Simulation summary

gaseous NiMe2(tmeda), name: dimethyl(tetramethylethylenediamine)nickel / binary-encounter-Bethe (BEB) theory on Hartree-Fock orbitals with an ωB97M-V threshold (remark: not checked against measurements) / σ$_{max}$ (total electron-impact ionization): 29.3 Å² / electron kinetic energy at the ionisation cross-section peak (E$_{peak}$): 82 eV
beta-Si3N4 (P63/m), C on Si's site next to Ge on Si's site, net spin 0 μB at charge -2 and 1 μB at charge -3, in a metastable form at charge -2 / HISS (remark: one charge is never the lowest (negative U); such values missed their lab check) / reorganization energy in charge state -2, from the optimized geometry of charge state -3: 1.82 eV
amorphous HfO2 with 6.7 OH per nm², surface O atom (bonded to 3 Hf, and to Al of the adsorbate; 2.5 Å below the adsorbate-free surface's top heavy atom) beside intact adsorbed AlHMe2, coverage 0.84 per nm² / r²SCAN on r²SCAN+rVV10 geometries (remark: one small patch, and a learned potential made the glass) / net Bader charge of the oxygen atom in the ground state: -1.49 e / Bader charge on core-ionised O, counting the hole's positive charge: -0.89 e
c-BN, Sn$_{B}$, charge +1 / PBEsol (partly with r²SCAN force constants) + T-matrix (remark: not checked against measurements; the defect's scattering is probably a little low; a charged defect's resonance can depend on the cell's size; from a small supercell, whose images affect the defect strongly) / lowest phonon scattering resonance frequency (sharp or broad) from phase-shift analysis: 5.4 THz